| formula | system | method | remark | result |
|---|---|---|---|---|
| N dopant at the O site of amorphous In-Ga-O with cation ratio In:Ga = 1:1 | O site, pre-defect bonds to In of 2.05/2.06/2.09 Å, EF = EC, vs. ½N2 and ½O2 | HISS | a learned potential made the glass; not checked against measurements, and a related check on crystals missed; one site in one model | formation energy at charge +1 5.71 eV; formation energy at charge -1 4.11 eV |
| Al(N(CH3)3) adsorbed on Al-terminated Al3Ti(110) | - | optB88-vdW//rev-vdW-DF2 | the same calculation in rev-vdW-DF2 missed its lab check | ΔEf [Al(s), CH4(g), NH3(g), H2(g) reference] 1.70 eV |